perovskite samarium scandate; vdW-DF2; bulk modulus: 153 GPa
Rh2FeSn (I4/mmm); r2SCAN+D3; magnetic moment: 1.03 μ_B/atom; vs measured: saturation moment per atom 0.76 μB (tetragonally distorted Heusler, from low-field study)